Simulation summary

Crystal  Symmetry  Functional  Result
Au₃Ce₃Sb₄  I4̄3d  the free ion's multiplets  effective paramagnetic moment μ_eff of the isolated f-electron ion at 300 K 2.6 Bohr magnetons
VKOF₃  Cm  r2SCAN+rVV10  maximum on-site magnetic moment 0.72 Bohr magnetons; magnetic polarization J 0.00 T; min(E_non-FM) − EFM -7 meV per magnetic atom
WFeN₂  P6₃/mmc  r²SCAN  cell volume per atom 9.8 A^3/atom
Mn2Os  Fd-3m  GGA-PBE  ΔHf 0.05 eV per atom